First-principles data

optB88-vdW//rev-vdW-DF2 run on the reaction Ru(chd)(CO)3(g) + 3/2 O2(g) → Ru(s) + C6H6(g) + 3 CO2(g) + H2(g), chd: 1,3-cyclohexadiene (remark: this method missed its lab check, putting depositions too far uphill) finished: electronic energy change of the reaction, ΔE = -6.96 eV, reaction free energy at 200 °C with each gas at 1 bar = -8.46 eV, reaction free energy at 300 °C with each gas at 1 bar = -8.74 eV, reaction free energy at 400 °C with each gas at 1 bar = -9.01 eV
RPBE//rev-vdW-DF2 run on MoF6(g) + 3 CH3CH2OH(g) → Mo(s) + 3 CH3CHO(g) + 6 HF(g) (remark: this method missed its lab check, putting depositions too far uphill) finished: electronic energy change of the reaction, ΔE = 3.46 eV, reaction free energy at 200 °C with each gas at 1 bar = -0.47 eV, reaction free energy at 300 °C with each gas at 1 bar = -1.20 eV, reaction free energy at 400 °C with each gas at 1 bar = -1.93 eV